Computed values

third transition state in the aqueous cleavage of the Si-O bond of Si(OSiH3)F2-OSiH3 (a cluster model of SiO2) by H3PO4 with H3O⁺, 3 further explicit waters, etchant at 1 mol/L, its parts already together, associative path; at this point: Si-O breaks; ωB97M-V/SMD//B3LYP-D4; WBI(Si–O_leaving) 0.21; IAO charge on the central Si atom 2.02 e; q_IAO(leaving O) -0.86 e
the second transition state in the aqueous cleavage of the Si-O bond of SiF3-OSi(OH)3 (a cluster model of SiO2) by water, 3 further explicit waters, in pure water, associative path; at this point: H transfer; ωB97M-V/SMD//B3LYP-D4; WBI(Si–O_leaving) 0.68; IAO charge on the central Si atom 2.03 e; q_IAO(leaving O) -1.03 e
the second transition state in the aqueous cleavage of the Si-O bond of SiF3-OSiH3 (a cluster model of SiO2) by F⁻, 3 further explicit waters, etchant at 1 mol/L, associative path; at this point: Si-O forms; ωB97M-V/SMD//B3LYP-D4; WBI(Si–O_leaving) 0.64; IAO charge on the central Si atom 2.03 e; q_IAO(leaving O) -1.01 e; WBI(Si–O, forming) 0.06
second transition state in the aqueous cleavage of the Si-O bond of Si(OSiH3)2(SiH3)-OSiH3 (a cluster model of silicon's native oxide) by HF with H3O⁺, 3 further explicit waters, etchant at 1 mol/L, its parts already together, associative path; at this point: Si-O breaks; ωB97M-V/SMD//B3LYP-D4; WBI(Si–O_leaving) 0.21; IAO charge on the central Si atom 1.51 e; q_IAO(leaving O) -0.87 e
the third transition state in the aqueous cleavage of the Si-O bond of SiF3-OPO(OH)2 (a cluster model of phosphosilicate glass) by water, 3 further explicit waters, in pure water, associative path; at this point: Si-O breaks; ωB97M-V/SMD//B3LYP-D4; WBI(Si–O_leaving) 0.24; IAO charge on the central Si atom 2.06 e; q_IAO(leaving O) -0.99 e
third intermediate in the aqueous cleavage of the Si-O bond of SiF3-OB(OH)3⁻ (a cluster model of borosilicate glass) by water (helped by H3PO4), 3 further explicit waters, etchant at 1 mol/L, associative path; at this point: adduct; ωB97M-V/SMD//B3LYP-D4; WBI(Si–O_leaving) 0.43; IAO charge on the central Si atom 2.02 e; q_IAO(leaving O) -0.72 e
the first transition state in the aqueous cleavage of the Si-O bond of Si(OH)2-O in the ring Si(OH)2O(SiH2O) (a cluster model of strained SiO2) by H3PO4, 3 further explicit waters, etchant at 1 mol/L, associative path; at this point: Si-O forms; ωB97M-V/SMD//B3LYP-D4; WBI(Si–O_leaving) 0.63; IAO charge on the central Si atom 1.89 e; q_IAO(leaving O) -1.01 e; WBI(Si–O, forming) 0.19
second transition state in the aqueous cleavage of the Si-O bond of Si(OH)-O at a corner of the prism Si6O9, on the edge between its two triangles, whose other corners bear H (a cluster model of SiO2) by HF, 3 further explicit waters, etchant at 1 mol/L, associative path; at this point: 2 H transfers; ωB97M-V/SMD//B3LYP-D4; WBI(Si–O_leaving) 0.37; IAO charge on the central Si atom 1.92 e; q_IAO(leaving O) -0.88 e
fourth transition state in the aqueous cleavage of the Si-O bond of Si(OH)F2-OSiH3 (a cluster model of SiO2) by F⁻ with NH4⁺, 3 further explicit waters, etchant at 1 mol/L, its parts already together, associative path; at this point: Si-O breaks; ωB97M-V/SMD//B3LYP-D4 (remark: the vibrations don't confirm a saddle); WBI(Si–O_leaving) 0.25; IAO charge on the central Si atom 1.94 e; q_IAO(leaving O) -0.85 e
fifth intermediate in the aqueous cleavage of the Si-O bond of SiF3-OSi(NH2)3 (a cluster model of silicon oxynitride) by water (helped by H3PO4), 3 further explicit waters, etchant at 1 mol/L, associative path; at this point: adduct; ωB97M-V/SMD//B3LYP-D4; WBI(Si–O_leaving) 0.30; IAO charge on the central Si atom 1.95 e; q_IAO(leaving O) -0.85 e
the intermediate in the aqueous cleavage of the Si-O bond of SiH-O at a corner of the cage Si4O6, whose other corners bear H (a cluster model of hydrogen silsesquioxane) by HF, 3 further explicit waters, etchant at 1 mol/L, associative path; at this point: adduct; ωB97M-V/SMD//B3LYP-D4; WBI(Si–O_leaving) 0.62; IAO charge on the central Si atom 1.63 e; q_IAO(leaving O) -1.00 e; bond order (Wiberg) of the new Si–F linkage 0.43
the first transition state in the aqueous cleavage of the Si-O bond of Si(OSiH3)F2-OSiH3 (a cluster model of SiO2) by water (helped by acetic acid), 3 further explicit waters, etchant at 1 mol/L, associative path; at this point: Si-O forms; ωB97M-V/SMD//B3LYP-D4; WBI(Si–O_leaving) 0.76; IAO charge on the central Si atom 2.01 e; q_IAO(leaving O) -1.01 e; WBI(Si–O, forming) 0.21
second transition state for cleavage of the Si–O bond in the SiO2 cluster model Si(OH)2F-OSiH3 by OH⁻ in water, no further explicit waters, etchant at 1 mol/L, associative path; at this point: Si-O breaks; ωB97M-V/SMD//B3LYP-D4; WBI(Si–O_leaving) 0.12; IAO charge on the central Si atom 1.98 e; q_IAO(leaving O) -1.13 e
second intermediate in the aqueous cleavage of the Si-O bond of Si(OH)3-OHf(OH)3 (a cluster model of a silicate of Hf) by HF, 3 further explicit waters, etchant at 1 mol/L, associative path; at this point: adduct; ωB97M-V/SMD//B3LYP-D4; WBI(Si–O_leaving) 0.48; IAO charge on the central Si atom 1.92 e; q_IAO(leaving O) -0.84 e; bond order (Wiberg) of the new Si–F linkage 0.50
the first transition state in the aqueous cleavage of the Si-O bond of Si(OH)3-OSi(OH)3 (a cluster model of SiO2) by HF2⁻ with NH4⁺, 3 further explicit waters, etchant at 1 mol/L, its parts already together, associative path; at this point: Si-F forms; ωB97M-V/SMD//B3LYP-D4; WBI(Si–O_leaving) 0.65; IAO charge on the central Si atom 1.92 e; q_IAO(leaving O) -1.03 e; WBI(Si–F, forming) 0.21
second transition state for cleavage of the Si–O bond in the SiO2 cluster model Si(OH)2F-OSiH3 by HF2⁻ in water, 3 further explicit waters, etchant at 1 mol/L, associative path; at this point: Si-O breaks and H transfer; ωB97M-V/SMD//B3LYP-D4; WBI(Si–O_leaving) 0.26; IAO charge on the central Si atom 1.98 e; q_IAO(leaving O) -0.88 e